Relaxed structures from a DFT study of the etch step *NH2 + *NH → *N + NH3(g) (NH3 forming from NH2 and a neighbouring NH; once the site has reacted with 3 HBr) on bare TiN(100)

They can include metastable forms and reference structures, such as a clean host or a free molecule. Learned potentials proposed many of the starting structures, and made any amorphous part.

A slab (Br3N51Ti52), relaxed in r2SCAN+rVV10 with the first 52 atoms held:
106
Lattice="10.77 0 0 0 10.77 0 0 0 22.5" pbc="T T F"
N 0 0 6
Ti 2.071 0.414 6
N 4.142 0.828 6
Ti 6.213 1.243 6
N 8.285 1.657 6
Ti 10.356 2.071 6
N 1.657 2.485 6
Ti 3.728 2.9 6
N 5.799 3.314 6
Ti 7.87 3.728 6
N 9.941 4.142 6
Ti 1.243 4.557 6
N 3.314 4.971 6
Ti 5.385 5.385 6
N 7.456 5.799 6
Ti 9.527 6.213 6
N 0.828 6.628 6
Ti 2.9 7.042 6
N 4.971 7.456 6
Ti 7.042 7.87 6
N 9.113 8.285 6
Ti 0.414 8.699 6
N 2.485 9.113 6
Ti 4.557 9.527 6
N 6.628 9.941 6
Ti 8.699 10.356 6
Ti 0 0 8.112
N 2.071 0.414 8.112
Ti 4.142 0.828 8.112
N 6.213 1.243 8.112
Ti 8.285 1.657 8.112
N 10.356 2.071 8.112
Ti 1.657 2.485 8.112
N 3.728 2.9 8.112
Ti 5.799 3.314 8.112
N 7.87 3.728 8.112
Ti 9.941 4.142 8.112
N 1.243 4.557 8.112
Ti 3.314 4.971 8.112
N 5.385 5.385 8.112
Ti 7.456 5.799 8.112
N 9.527 6.213 8.112
Ti 0.828 6.628 8.112
N 2.9 7.042 8.112
Ti 4.971 7.456 8.112
N 7.042 7.87 8.112
Ti 9.113 8.285 8.112
N 0.414 8.699 8.112
Ti 2.485 9.113 8.112
N 4.557 9.527 8.112
Ti 6.628 9.941 8.112
N 8.699 10.356 8.112
Ti 0.419 8.702 10.145
Ti 2.058 0.421 10.241
N 4.139 0.825 10.246
Ti 6.207 1.241 10.214
N 8.286 1.654 10.242
Ti 10.377 2.068 10.207
Ti 3.708 2.901 10.214
N 5.794 3.317 10.238
Ti 7.87 3.729 10.217
N 9.942 4.143 10.245
Ti 1.252 4.543 10.21
N 3.314 4.975 10.248
Ti 5.381 5.404 10.217
N 7.461 5.798 10.244
Ti 9.534 6.23 10.241
Ti 2.906 7.051 10.238
Ti 7.027 7.862 10.209
Ti 4.553 9.505 10.207
N 6.626 9.94 10.245
Ti 8.715 10.346 10.245
N 1.656 2.487 10.268
N 0.833 6.627 10.258
N 4.971 7.456 10.267
N 9.112 8.285 10.256
N 2.482 9.116 10.261
N 0.002 10.766 10.261
Ti 4.134 0.856 12.239
Ti 8.257 1.65 12.232
Ti 5.805 3.311 12.227
Ti 9.929 4.138 12.239
Ti 3.331 4.978 12.249
Ti 7.463 5.783 12.242
Ti 6.62 9.952 12.239
Ti 10.747 0.115 12.29
N 10.34 2.06 12.318
N 3.745 2.908 12.333
N 1.239 4.585 12.325
N 5.394 5.365 12.332
Ti 0.845 6.529 12.276
N 7.07 7.873 12.323
Ti 9.015 8.263 12.28
Ti 2.6 9.132 12.285
N 4.544 9.541 12.32
N 2.063 0.39 12.356
N 6.205 1.243 12.376
Ti 1.682 2.489 12.439
N 7.868 3.719 12.377
N 9.538 6.223 12.393
N 2.878 7.051 12.358
Ti 4.974 7.429 12.44
N 8.71 10.346 12.394
Br 0.418 8.689 14.074
Br 1.613 2.526 14.939
Br 5.048 7.488 14.94

A slab (Br3N51Ti52), relaxed in r2SCAN+rVV10 with the first 52 atoms held:
106
Lattice="10.77 0 0 0 10.77 0 0 0 22.5" pbc="T T F"
N 0 0 6
Ti 2.071 0.414 6
N 4.142 0.828 6
Ti 6.213 1.243 6
N 8.285 1.657 6
Ti 10.356 2.071 6
N 1.657 2.485 6
Ti 3.728 2.9 6
N 5.799 3.314 6
Ti 7.87 3.728 6
N 9.941 4.142 6
Ti 1.243 4.557 6
N 3.314 4.971 6
Ti 5.385 5.385 6
N 7.456 5.799 6
Ti 9.527 6.213 6
N 0.828 6.628 6
Ti 2.9 7.042 6
N 4.971 7.456 6
Ti 7.042 7.87 6
N 9.113 8.285 6
Ti 0.414 8.699 6
N 2.485 9.113 6
Ti 4.557 9.527 6
N 6.628 9.941 6
Ti 8.699 10.356 6
Ti 0 0 8.112
N 2.071 0.414 8.112
Ti 4.142 0.828 8.112
N 6.213 1.243 8.112
Ti 8.285 1.657 8.112
N 10.356 2.071 8.112
Ti 1.657 2.485 8.112
N 3.728 2.9 8.112
Ti 5.799 3.314 8.112
N 7.87 3.728 8.112
Ti 9.941 4.142 8.112
N 1.243 4.557 8.112
Ti 3.314 4.971 8.112
N 5.385 5.385 8.112
Ti 7.456 5.799 8.112
N 9.527 6.213 8.112
Ti 0.828 6.628 8.112
N 2.9 7.042 8.112
Ti 4.971 7.456 8.112
N 7.042 7.87 8.112
Ti 9.113 8.285 8.112
N 0.414 8.699 8.112
Ti 2.485 9.113 8.112
N 4.557 9.527 8.112
Ti 6.628 9.941 8.112
N 8.699 10.356 8.112
Ti 0.414 8.699 10.147
Ti 2.057 0.405 10.239
N 4.143 0.833 10.243
Ti 6.236 1.251 10.218
Ti 10.329 2.062 10.209
N 1.654 2.487 10.244
Ti 3.735 2.922 10.213
N 5.799 3.314 10.241
Ti 7.863 3.706 10.213
N 9.945 4.141 10.245
Ti 1.272 4.565 10.208
Ti 5.362 5.376 10.217
N 7.456 5.795 10.244
Ti 9.54 6.222 10.24
Ti 2.887 7.029 10.242
N 4.972 7.456 10.244
Ti 7.049 7.871 10.209
Ti 4.551 9.526 10.21
N 6.626 9.941 10.245
Ti 8.711 10.368 10.243
N 0.001 -0.001 10.26
N 8.284 1.654 10.268
N 3.315 4.974 10.268
N 0.827 6.628 10.259
N 9.115 8.288 10.258
N 2.483 9.109 10.257
Ti 4.131 0.839 12.227
Ti 1.684 2.495 12.234
Ti 5.798 3.314 12.248
Ti 9.915 4.133 12.234
Ti 7.467 5.788 12.228
Ti 4.968 7.436 12.239
Ti 6.63 9.961 12.239
Ti 10.745 0.115 12.289
N 6.193 1.239 12.335
N 10.369 2.069 12.321
N 3.735 2.888 12.332
N 7.863 3.74 12.332
N 1.23 4.559 12.323
N 5.406 5.389 12.332
Ti 0.853 6.513 12.288
Ti 9.009 8.255 12.281
Ti 2.589 9.142 12.281
N 2.061 0.407 12.393
Ti 8.259 1.653 12.448
Ti 3.339 4.975 12.448
N 9.538 6.221 12.395
N 2.884 7.066 12.35
N 7.05 7.87 12.368
N 4.548 9.527 12.368
N 8.715 10.331 12.351
Br 0.415 8.702 14.077
Br 8.307 1.658 14.947
Br 3.317 4.97 14.946

A slab (Br3N51Ti52), relaxed in r2SCAN+rVV10 with the first 52 atoms held:
106
Lattice="10.77 0 0 0 10.77 0 0 0 22.5" pbc="T T F"
N 0 0 6
Ti 2.071 0.414 6
N 4.142 0.828 6
Ti 6.213 1.243 6
N 8.285 1.657 6
Ti 10.356 2.071 6
N 1.657 2.485 6
Ti 3.728 2.9 6
N 5.799 3.314 6
Ti 7.87 3.728 6
N 9.941 4.142 6
Ti 1.243 4.557 6
N 3.314 4.971 6
Ti 5.385 5.385 6
N 7.456 5.799 6
Ti 9.527 6.213 6
N 0.828 6.628 6
Ti 2.9 7.042 6
N 4.971 7.456 6
Ti 7.042 7.87 6
N 9.113 8.285 6
Ti 0.414 8.699 6
N 2.485 9.113 6
Ti 4.557 9.527 6
N 6.628 9.941 6
Ti 8.699 10.356 6
Ti 0 0 8.112
N 2.071 0.414 8.112
Ti 4.142 0.828 8.112
N 6.213 1.243 8.112
Ti 8.285 1.657 8.112
N 10.356 2.071 8.112
Ti 1.657 2.485 8.112
N 3.728 2.9 8.112
Ti 5.799 3.314 8.112
N 7.87 3.728 8.112
Ti 9.941 4.142 8.112
N 1.243 4.557 8.112
Ti 3.314 4.971 8.112
N 5.385 5.385 8.112
Ti 7.456 5.799 8.112
N 9.527 6.213 8.112
Ti 0.828 6.628 8.112
N 2.9 7.042 8.112
Ti 4.971 7.456 8.112
N 7.042 7.87 8.112
Ti 9.113 8.285 8.112
N 0.414 8.699 8.112
Ti 2.485 9.113 8.112
N 4.557 9.527 8.112
Ti 6.628 9.941 8.112
N 8.699 10.356 8.112
Ti 0.411 8.699 10.146
Ti 2.079 0.402 10.238
Ti 6.215 1.248 10.22
Ti 10.335 2.06 10.205
N 1.656 2.486 10.245
Ti 3.743 2.871 10.215
N 5.8 3.313 10.241
Ti 7.87 3.7 10.215
N 9.943 4.139 10.242
Ti 1.248 4.561 10.211
N 3.315 4.968 10.241
Ti 5.385 5.375 10.216
N 7.459 5.795 10.241
Ti 9.536 6.224 10.242
Ti 2.884 7.057 10.243
N 4.971 7.461 10.241
Ti 7.047 7.874 10.208
Ti 4.546 9.559 10.209
N 6.626 9.943 10.247
Ti 8.703 10.373 10.239
N 4.142 0.828 10.269
N 8.282 1.653 10.268
N 0.827 6.63 10.258
N 9.112 8.29 10.258
N 2.482 9.114 10.259
N 0.002 10.768 10.259
Ti 1.684 2.486 12.234
Ti 5.801 3.309 12.246
Ti 9.922 4.134 12.236
Ti 3.331 4.981 12.23
Ti 7.459 5.785 12.23
Ti 4.974 7.435 12.227
Ti 6.624 9.967 12.244
Ti 10.737 0.11 12.282
N 2.045 0.399 12.349
N 6.211 1.246 12.308
N 10.37 2.066 12.316
N 3.727 2.918 12.335
N 7.865 3.74 12.329
Ti 0.851 6.519 12.285
Ti 9.006 8.257 12.281
Ti 2.597 9.139 12.287
N 4.551 9.513 12.322
N 1.244 4.561 12.369
N 5.391 5.383 12.377
N 9.534 6.222 12.392
N 2.89 7.053 12.394
N 7.046 7.871 12.366
N 8.713 10.334 12.354
Ti 4.131 0.851 12.456
Ti 8.266 1.655 12.456
Br 0.397 8.692 14.079
Br 4.133 0.794 14.941
Br 8.33 1.705 14.942
